Ta2MgS4 in Imm2, CB electrons by HSE06 + spin-orbit coupling -> Seebeck coefficient at 900 K and a carrier concentration of 1e+18 cm⁻³ -98 uV/K, Seebeck coefficient at 900 K and a carrier concentration of 1e+19 cm⁻³ -336 uV/K, Seebeck coefficient at 900 K and a carrier concentration of 1e+20 cm⁻³ -294 uV/K, Seebeck coefficient at 900 K and a carrier concentration of 1e+21 cm⁻³ -122 uV/K
CaFe2As2 in I4/mmm by r²SCAN -> single-axis rms displacement u_rms (Ca, 0 K) 0.060 Å, single-axis rms displacement u_rms (Fe, 0 K) 0.046 Å, single-axis rms displacement u_rms (As, 0 K) 0.044 Å
helvite (Mn4Be3Si3O12S) by r²SCAN+U -> single-axis rms displacement u_rms (Be, 298 K) 0.078 Å, single-axis rms displacement u_rms (Mn, 298 K) 0.086 Å, single-axis rms displacement u_rms (Si, 298 K) 0.067 Å, single-axis rms displacement u_rms (O, 298 K) 0.085 Å, single-axis rms displacement u_rms (S, 298 K) 0.090 Å
graphite (C) in P63/mmc by r²SCAN+rVV10 -> average linear TEC at T = 100 K 4.5 ×10⁻⁶ K⁻¹, average linear TEC at T = 200 K 6.4 ×10⁻⁶ K⁻¹, average linear TEC at T = 300 K 7.2 ×10⁻⁶ K⁻¹, average linear TEC at T = 400 K 7.8 ×10⁻⁶ K⁻¹, average linear TEC at T = 500 K 8.2 ×10⁻⁶ K⁻¹, average linear TEC at T = 700 K 8.8 ×10⁻⁶ K⁻¹; vs measured: linear thermal expansion coefficient 7.9 10⁻⁶/K (graphite, 273 to 373 K)